Calculated properties

r2SCAN+D3(BJ)+SOC run on ScIn3AlN5 (space group Imm2) finished: calculated energy band gap = 0.89 eV
r2SCAN meta-GGA run on TiAu2Al (space group P4/mmm), (110) surface, 8.6 Å slab finished: mean nearest-neighbour distance = 2.697 Å, slab thickness between the outermost nuclei = 6.669 Å, minimum interatomic distance = 2.630 Å
r2SCAN+D4 run on Li2ZnSiS4 (space group I-4), (100) surface, 13.8 Å slab finished: EA = 3.20 eV
PET-OMAD-S (machine-learned potential) run on Sr5AgZn4 (space group P4/mmm), (110) surface, 8.1 Å slab finished: surface energy = 0.48 J m-2
HSE06 hybrid DFT run on LaZn2As2, thin (10-11)-oriented layer, roughly 10 angstroms thick, using the ordered phase's crystallographic axes, outermost zinc atoms replaced by magnesium finished: calculated energy band gap = 0.00 eV
r2SCAN meta-GGA run on AlB6N4P3 (space group R3m) finished: lattice parameter along the a axis = 2.946 Å, cell length c = 50.80 Å
r2SCAN meta-GGA run on potassium iododichloride (space group P63/mmc), (11-20) surface, 10.0 Å slab finished: surface energy = 0.10 J m-2
r2SCAN+SOC run on AuZn (space group P213) (remark: doubtful) finished: electronic DOS in a window of about ±0.2 eV centered on the Fermi energy = 0.246 states/eV per atom
r2SCAN meta-GGA run on Ta2Nb2Mn (space group I4/mmm), neutral vacancy on the tantalum sublattice, 25-site supercell, all Δμ = 0 relative to the elemental phases finished: defect formation enthalpy ΔHf = 4.22 eV
DFT (PBEsol) run on α-Sr2CuB2O6, neutral vacancy on the oxygen sublattice (site 2 of 3), 44-atom host supercell finished: net spin magnetization integrated over the cell = 2 μ_B, max. atomic spin moment ms = 0.571 μ_B
r2SCAN+D3(BJ) run on ZnSiO3 (space group Pnma), In substituting for Si, 25% In finished: calculated largest energy gap near the Fermi level = 3.032 eV, calculated energy separation between the highest filled and lowest empty states = 0.000 eV
DFT (PBEsol) run on WMoGeSi3 (space group P4/mmm), Fe substituting for W (next to 2 Ge and 8 Si), 1 in 8 finished: ΔE_sub = 1.02 eV
r2SCAN meta-GGA run on Rb2CuAuCl6 (space group I4/mmm), (100) surface, 3.5 Å slab finished: ionisation energy = 5.48 eV
rVV10 run on Sn3Pt2S8Se2 (space group P3m1), neutral vacancy on the sulfur sublattice (site 3 of 8), 60-site supercell, all Δμ = 0 relative to the elemental phases finished: defect formation enthalpy ΔHf = 1.52 eV
HSE06 hybrid DFT run on Ta3MoN4 (space group P2/m), (110) surface, 5.0 Å slab finished: electronic DOS in a window of about ±0.2 eV centered on the Fermi energy = 0.314 states/eV per atom
r2SCAN meta-GGA run on Ag4TeO4S (space group P213), substitutional zinc impurity at the silver site (3-fold site), 1 in every 16 substituted finished: lattice parameter along the a axis = 8.732 Å, mean distance between the dopant and its 3 nearest neighbours = 2.031 Å, lattice volume change on a per-atom basis = -0.315 %